DFT results

Q: What does r2SCAN meta-GGA give for orthorhombic Ba6AlIn3O12 (Amm2, No. 38)?
A: The average distance between Al and its 5 nearest neighbours is 1.932 Å.